Computed values

Compound	Symmetry	Case	Functional	Result
Zr5Li	P4/mmm	-	PBEsol	formation energy per atom 0.09 eV per atom
rhombohedral PdPt2Bi2	R-3m	-1% biaxial strain in the (0001) plane	r2SCAN	lattice strain Δd/d_0 of the (0001) planes 1.157 %
hexagonal SiGe	P-6m2	+1.2% shear strain between [0001] and [11-20]	r2SCAN	lowest zone-center optical phonon frequency (negative if imaginary) 66.86 cm⁻¹
L12 Pt3In	Pm-3m	-	r2SCAN	formation energy per atom -0.43 eV per atom